[r2SCAN meta-GGA] amorphous In-Ga oxide (In:Ga = 1:1), O atom (bonded to 3 In and 1 Ga at 2.12 to 2.22 Å), defect-free, quenched sample 3 (remark: such values missed their lab check; a learned potential made the glass): quadrupole coupling C_Q of ¹⁷O = 3.19 MHz, field-gradient asymmetry η = 0.55
[r2SCAN+rVV10] hydrogen adatom on the bare monoclinic ZrO2 (001) facet, adsorbate loading of 0.93 per nm² (remark: not checked against measurements; the surface is metastable, as it has a lower form): adsorption energy (negative if bound) = -1.72 eV, adsorption energy (against half a free H2 molecule) = 0.62 eV
[LC-ωPBE-D3(BJ)/SMD//B3LYP-D4 with no outer waters] aqueous conversion of [WO2(C2H3O2)(OH)2(H2O)]⁻ (distorted octahedral, singlet, ligand bound by 1 carboxyl O) to [WO2(C2H3O2)(OH)2]⁻ (octahedral, singlet, ligand bound by 2 carboxyl O), balanced by liquid water; ligand, in any protonation state: acetate (remark: not checked against measurements): standard Gibbs energy change at 25 °C = -8.1 kJ/mol
[r2SCAN+rVV10 with HSE06 band edges + a hydrogenic model with r2SCAN's band mass] alpha-GeTe, As dopant on a Te site (AsTe), optimal growth conditions for doping, As at -0.07 eV and Te at -0.04 eV on a chemical-potential scale where the pure elements are 0 (remark: not checked against measurements): formation energy with Fermi level at valence band top (charge 0) = 0.57 eV
[r2SCAN+rVV10] perovskite SrTiO3 with 1 La for Sr and 1 Al for Ti in 4 formula units, lowest arrangement found, (001) film at +3% biaxial strain, space group P1 (remark: not checked against measurements; for one orientation of the dopants): mean bond length of Sr = 2.748 Å, shortest bond of Sr = 2.595 Å, effective coordination number of Sr = 11.2, largest displacement of Sr from its ideal site = 0.10 Å, mean bond length of La = 2.674 Å, shortest bond of La = 2.518 Å
[LAK on r2SCAN geometries] amorphous 3:1:2 indium-gallium-zinc oxide, O atom (bonded to 2 In and 2 Zn; 2.46 Å from the defect) (the lower in coupling of 2 such) at interstitial H (charge -1; as H on metal; nearest metals In at 1.8 Å, Zn at 1.8 Å, In at 2.8 Å, Zn at 2.8 Å and Zn at 3.0 Å) (remark: such values missed their lab check; a learned potential made the glass; usually not the lowest form at this charge; includes a lasting rearrangement of the glass): quadrupole coupling C_Q of ¹⁷O = -1.80 MHz
[r2SCAN+rVV10] TiCl4 on C(100)-(2×1):H with one H per dimer carbon, coverage 0.99 × 10¹⁴ cm⁻², molecular state (remark: not checked against measurements; the gap nearly closes, so it's sensitive to the cell and method): adsorption energy (negative if bound) = -0.38 eV
[PW6B95-D3(BJ)//ωB97X-D3(BJ)] reactant complex of the gas-phase reaction Mo(MeCp)(CO)(NO) + B(OH)(OSiH3)2 → MoH(OB(OSiH3)2)(MeCp)(CO)(NO), singlet; second reactant: a molecular model of boron's hydroxyl; surface modeled: silica (remark: not checked against measurements): enthalpy at 298 K relative to the separated reactants = -150.5 kJ/mol
[scalar-relativistic ωB97M-V] isolated neutral Br–Nb diatomic system, lowest state found, referenced to the free atoms (remark: not checked against measurements): interaction energy (2.2 Å apart) = -3.431 eV
[r2SCAN meta-GGA] SiC (P63mc, hexagonal), 4H, uniaxial tensile stress along [0001]: shortest Si-C distance (among the unstrained crystal's neighbours, at the highest stress) = 1.89 Å, longest Si-C distance (among the unstrained crystal's neighbours, at the highest stress) = 2.24 Å
[HSE06 on r2SCAN+rVV10 geometries] anatase TiO2 with 1 Ta for Ti and 1 N for O in 16 formula units, lowest arrangement found, stress-free, space group Pm (remark: not checked against measurements): theoretical band gap = 3.10 eV
[ωB97X-D3(BJ)] transition state of the gas-phase ligand exchange TiBr4 + SiH3N(CH3)2 → Ti(N(CH3)2)Br3 + SiH3Br, reaction path with spin multiplicity 1: Ti-Br distance (breaking bond) = 2.61 Å, Ti-Br Mayer bond order (breaking bond) = 0.60, Si-N distance (breaking bond) = 2.04 Å, Si-N Mayer bond order (breaking bond) = 0.56, Ti-N distance (forming bond) = 2.03 Å, Ti-N Mayer bond order (forming bond) = 0.73
[r2SCAN+rVV10//rev-vdW-DF2] C2H6 adsorbed on Si-terminated HfSi(210) (axes b < c < a) (remark: the same calculation in rev-vdW-DF2 missed its lab check): adsorption energy (negative if bound) = -0.48 eV, formation energy (against CH4(g) and H2(g)) = 0.32 eV
[r2SCAN with a full core hole] non-crystalline Ga2O3, O atom (neighbours Ga at 1.76 Å (which has 4 O), Ga at 1.80 Å (4 O)), sample 3, generated by quenching, no defect introduced, smeared by 1 eV, energy axis anchored to the peak position measured for ZnO (remark: such values missed their lab check; a learned potential made the glass): onset of the O K-edge absorption (where the cross-section reaches 0.25 Mb) = 532.20 eV, centroid of the O K-edge absorption (over 528 to 548 eV) = 538.84 eV, peak energy of the O K-edge absorption (1st of 4 peaks) = 534.6 eV, peak energy of the O K-edge absorption (2nd of 4 peaks) = 539.5 eV, peak energy of the O K-edge absorption (3rd of 4 peaks) = 544.5 eV, peak energy of the O K-edge absorption (4th of 4 peaks) = 547.3 eV
[ωB97M-V//ωB97X-D3(BJ)] gas-phase ligand-exchange reaction Rh(CH2CHCH2)3 + SiH2Cl2 → Rh(CH2CHCH2)2Cl + SiH2ClCH2CHCH2 (remark: not checked against measurements): reaction enthalpy at 298 K = 43.9 kJ/mol, Gibbs energy of reaction at 100 °C and 1 bar = 28.3 kJ/mol, Gibbs energy of reaction at 200 °C and 1 bar = 25.3 kJ/mol, Gibbs energy of reaction at 300 °C and 1 bar = 22.4 kJ/mol, Gibbs energy of reaction at 400 °C and 1 bar = 19.8 kJ/mol
[HSE06//r2SCAN+rVV10] initially clean rutile TiO2(110) with 7.8 adsorbed HCl molecules per nm², A = 1.15 nm² per surface cell (remark: a rebuilt layer, which a real surface needn't reach; sensitive to the slab's thickness): highest occupied level of the slab's upper half (relative to vacuum) = -8.82 eV, lowest unoccupied level of the slab's upper half (relative to vacuum) = -6.03 eV
[ωB97M-V//ωB97X-D3(BJ)] the gas-phase dissociation BH(NMe2)2 → BH(NMe2) + NMe2 (remark: not checked against measurements): bond dissociation energy at 0 K = 4.86 eV
[HSE06 hybrid DFT] Pca2_1 Hf0.5Zr0.5O2:(Y,Ge) with 6.25% Y and 3.12% Ge on the cation sublattice and 1.56% charge-compensating V_O on the O sublattice, fully relaxed, one Zr15Hf14Y2GeO63 special quasirandom structure (SQS), single-domain, x_1 along the long axis and x_3 along P, with P referenced to fluorite (remark: not checked against measurements): elastic constant C44 = 77 GPa, elastic constant C55 = 67 GPa, elastic constant C66 = 106 GPa
[transition-state theory on r2SCAN-D4//PBE0-D3(BJ)] the gas-phase reaction AlMe2(OiPr) + HF → AlMe2F + iPrOH (remark: not checked against measurements; the reactants first form a complex; the barrier from the reactants' complex may be much higher; at the collision or kT/h limit): log10 of the rate per molecule in s⁻¹ under 100 Pa of the co-reactant (200 °C) = 7.0
[optB88-vdW//rev-vdW-DF2] H2* dissociation to 2 H* on Ru(0001) pre-covered with 13.8 H atoms/nm², lateral cell area: 1.02 nm² (remark: the same calculation in rev-vdW-DF2 missed its lab check on clean surfaces' barriers): activation barrier from the adsorbed reactant = 0.02 eV, reverse activation barrier from the separately adsorbed products = 0.76 eV, energy of the transition state relative to the gas-phase reactant = -0.12 eV, energy of the transition state less that on the clean surface, both relative to the gas = 0.27 eV
[RPBE on rescaled r2SCAN geometries] Mo (Im-3m, cubic), Ar–vacancy complex, Ar coordination: 14 Mo, includes vacancy creation, reference state: gaseous Ar (remark: not checked against measurements): solution energy (without zero-point energy) = 8.41 eV, solution energy (with zero-point energy from r2SCAN) = 8.44 eV
[transition-state theory on rev-vdW-DF2//r2SCAN+rVV10] clean Si(001)-2×1, with one Ge atom in the nearest like top site that isn't bonded to the site, reaction SiH2Cl2(g) → SiHCl2* + H* (dissociative adsorption) at the two atoms of one dimer (bare Si and bare Si), 2.36 nm² cell (remark: r2SCAN+rVV10 missed its lab check on barriers): log10 of the rate constant of crossing the barrier in s⁻¹ (from the adsorbed state, 800 °C) = 10.4, log10 of the rate constant of crossing the barrier in s⁻¹ (from the adsorbed state, 1000 °C) = 10.7
[r2SCAN+rVV10] freestanding Hf0.5Zr0.5O2 membrane with (001) faces and 6 cation layers, derived from the polar oIII polymorph (Pca2_1), polar axis c, Hf and Zr in alternate planes, at +3% biaxial strain, bare, faces named by its polarization as cut (remark: not checked against measurements): in-plane stress along the cell's 5.19 Å edge (of the equally strained bulk crystal, positive if tensile) = 12.70 GPa, in-plane stress perpendicular to the cell's 5.19 Å edge (of the equally strained bulk crystal, positive if tensile) = 10.90 GPa, in-plane shear stress magnitude along the cell's 5.19 Å edge (of the equally strained bulk crystal) = 0.05 GPa
[LAK on r2SCAN geometries] amorphous ternary oxide containing indium and zinc in a mole ratio of 1 to 3, Zn atom (bonded to 4 O; 3.19 Å from the defect) at interstitial H (charge +1; as a hydroxyl; nearest metals Zn at 2.3 Å, In at 2.7 Å, Zn at 2.7 Å, Zn at 2.8 Å and In at 2.8 Å) (remark: such values missed their lab check; a learned potential made the glass): quadrupole coupling C_Q of ⁶⁷Zn = 35.8 MHz